Computed values

formula	symmetry	case	theory	result
Co2Fe2SrBaP4	C222	m/n superlattice, m = 1, n = 1	DFT (LDA)	DOS near E_F (about ±0.4 eV) 0.537 states/eV per atom
PtCo3	P4/mmm	-	MACE-MPA-0 (machine-learned potential)	E_form -0.02 eV per atom